hydrogen interstitial in the subsurface region of Mo(111), least strongly bound atom of the H adlayer (15.5 nm⁻², 8 per cell), lowest-energy site at a depth of 2.15 to 4.3 Å, other adatoms remaining on the surface by BEEF-vdW on rescaled rev-vdW-DF2 geometries (remark: the same calculation in rev-vdW-DF2 missed its lab check on pure metals) -> ΔE vs. H(ads) 0.80 eV